r2SCAN+rVV10 predicts that CaTe2O5 (P21/c, no. 14) has a modulus of rigidity (G) of 20 GPa and a Young's modulus E of 50 GPa.
r²SCAN predicts that Ba2CuO2Cl (R-3m, no. 166) has a mass density of 4.48 g cm⁻³, a decomposition energy ΔEd (compound minus competing phases) of -39 meV atom⁻¹ and a cohesive energy of 4.85 eV per atom.
r²SCAN predicts that the Sm-Er-Ga compound Sm2ErGa2 (P4/mbm, no. 127) has a lowest antisite pair formation energy of 0.22 eV.
r2SCAN+U, scaled to measurement gives CdGa2Cl8 (cadmium gallium chloride) (Pc, no. 7) a r2SCAN+U-derived photon energy of Mn(II) emission of 2.00 eV.
r²SCAN predicts that Lu7Y8InO16(O2)8 (Cm, no. 8) has a ΔHf of -3.09 eV per atom.
r2SCAN+rVV10 predicts that KSbO3 (Fd-3m, no. 227) has a mass density of 4.83 g cm⁻³, a decomposition energy ΔEd (compound minus competing phases) of 19 meV atom⁻¹ and a cohesive energy of 4.25 eV per atom.
r²SCAN gives Hf3ZnN (hafnium zinc nitride) (Cmcm, no. 63) an elongation of the equilibrium crystal habit of 1.02, an ECS flatness of 1.045, a surface area fraction of the dominant form on the equilibrium crystal shape of 31 %, a ⟨γ⟩_Wulff of 2.13 J m⁻², an energy of formation of a 5 nm nanocrystal of -0.706 eV per atom and a sphericity Ψ of the equilibrium particle shape of 0.95.
r²SCAN predicts that KMgCl3 (Pnma) has an average volume per atom of 24.1 A^3/atom.